First-principles data

Calculations on a (001) slab of Ti-Mo compound Ti4Mo3 [C2/m] (10.4 Å thick layer) with HSE06 hybrid DFT yield an electronic density of states near the Fermi level (within about 0.2 eV) of 0.776 states/eV per atom. With DFT-LDA, we obtain for the (100) surface of TiNi2Al5 [I4/mmm] (5.9 Å film) an electronic density of states near the Fermi level (within about 0.2 eV) of 0.496 states/eV per atom. With r2SCAN meta-GGA, we obtain for a (100) slab of Pt-Ni-Cu compound Pt2NiCu3 [C2/m] (7.8 Å thick layer) an electronic density of states near the Fermi level (within about 0.2 eV) of 0.709 states/eV per atom. Calculations on a (001) slab of Hf-Ta-Ru compound Hf5TaRu6 [Immm] (13.6 Å thick layer) with r²SCAN+SOC (remark: doubtful) yield an electronic density of states near the Fermi level (within about 0.2 eV) of 0.488 states/eV per atom. Calculations on the (100) surface of Nb3Ru4Cu [I4/mmm] (8.8 Å film) with r²SCAN+rVV10+SOC yield an electronic density of states near the Fermi level (within about 0.2 eV) of 0.643 states/eV per atom. With vdW-DF-C09, we obtain for HfTiMoNi [P4mm] an electronic density of states near the Fermi level (within about 0.2 eV) of 0.863 states/eV per atom and an average v_F of 3.278 10⁵ m/s. With GGA-PBEsol, we obtain for Hf2ZnC (hafnium zinc carbide) [Cmcm] an electronic density of states near the Fermi level (within about 0.2 eV) of 0.401 states/eV per atom, a G_Hill of 71.48 GPa, a Hill Young's modulus E_H of 184.7 GPa, a ν (Hill average) of 0.292, a polycrystalline longitudinal sound velocity of 4.547 km/s and a transverse acoustic velocity v_T in polycrystalline form of 2.464 km/s. With GGA-PBEsol, we obtain for a (010) slab of PdCrO4 (palladium chromium oxide) [Cmmm] (9.5 Å thick layer) an electronic density of states near the Fermi level (within about 0.2 eV) of 0.488 states/eV per atom, an electron spin polarization in an energy window around E_F of 38.29 % and a maximum site-projected spin moment of 1.076 μ_B.